DFT results

Formula; Symmetry; System; observed; Theory; Remark; Work function [eV]
Co; Fm-3m; (001) surface, 8.7 Å film; Co (fcc, Fm-3m): work function = 5 eV; PBEsol; -; 4.80
W2Mo5; -; (001) slab, t_film ≈ 10 Å, surface ∥ parent {411}_cubic; -; r2SCAN; -; 3.79
MoReS4; Pm; sheet, 1 layer; -; PBE+D3(BJ); -; 4.51
IrAgSi2; Pmn2_1; (1 0 0) face, 3.6 Å thick film; -; PBEsol; doubtful; 4.36
ZrNiGe2; Pmn2_1; (1 0 0) face, 3.9 Å thick film; -; vdW-DF-cx; -; 4.29
Ni2GeSi; P2_1/m; (0 1 0) face, 6.8 Å thick film; -; PW91; -; 4.65
calcium diantimonide; P2_1/m; (0 1 0) face, 6.4 Å thick film; -; PBE; -; 3.99
SrSi2; P4132; (001) surface, 9.8 Å film; -; r2SCAN; -; 3.59
Zn2Al5; C2/m; (1 0 0) face, 9.4 Å thick film; -; PBE; -; 3.98
MnGa; -; (110) slab, thickness ≈ 9 Å, indexed as {100} in the underlying cubic cell, Sn substituted for the outermost Ga; -; LDA; -; 4.38
MnNi4; I4/mmm; (1 1 0) face, 6.9 Å thick film; -; PBEsol; doubtful; 5.04
ZrNbCN; R3m; (11-20) surface, 9.6 Å film; -; rev-vdW-DF2; -; 3.53
Li2AgGe; Fm-3m; (1 1 0) face, 6.6 Å thick film; -; r2SCAN; -; 3.87
elemental iron; -; (110) slab, approximately 10 Å thick, with Co on the outermost Fe sites; -; PBEsol; -; 4.86
TiRh; R-3m; (11-20) face, 7.3 Å thick film; -; AM05; -; 3.36
rock salt zirconium mononitride; -; (0 0 1) face, 20.5 Å thick film; ZrN (Fm-3m): work function = 3.9 eV; r²SCAN+rVV10; -; 2.19
TiMo; Cmmm; (1 0 0) face, 11.1 Å thick film; -; PBE; -; 3.66
ZrTiSi4; P2_1/m; (0 1 0) face, 3.6 Å thick film; -; PBEsol; -; 4.33
CaMnBi2; P4/nmm; (1 0 0) face, 9.1 Å thick film; -; PBE; not the ground state; 3.64
titanium; -; (10-10) slab, thickness t ≈ 14 Å; -; PBE; -; 3.49
Ti2Cl3Br3; -; substitutional lead on the titanium site (Pb_Ti) in a sheet, 1 in every 8 substituted; -; RPBE; doubtful; 5.05
L10 NiFe; -; (1 1 0) face, 8.8 Å thick film; -; PBEsol; -; 4.71
WMoS2Te2; Pm; sheet, 2 layers; -; optB88-vdW; doubtful; 4.21
Ta2Nb2CN3; C2/m; (0 1 0) face, 6.0 Å thick film; -; r2SCAN; -; 4.08
TaWMo; Fmm2; (0 1 0) face, 9.2 Å thick film; -; PBEsol; -; 4.75
FeCoNi; P3m1; (11-20) surface, 6.2 Å film; -; rev-vdW-DF2; -; 4.62
B2 RuAl; Pm-3m; (110) surface, 12.7 Å film; -; PBE; -; 4.70
HfTa2Nb2C5; Cm; (0 1 0) face, 4.5 Å thick film; -; PBEsol; -; 3.32
B2 ScRu; Pm-3m; (1 1 0) face, 6.7 Å thick film; -; PBEsol; -; 4.30
B20 NiSi; P213; (001) surface, 6.7 Å film; NiSi (Pnma): work function = 4.82 eV; PBEsol; -; 4.67
LaPd2Sb2; P4/nmm; (1 0 0) face, 4.6 Å thick film; -; LDA; -; 4.50
SrCa; P4/mmm; (1 1 0) face, 14.4 Å thick film; -; AM05; -; 2.59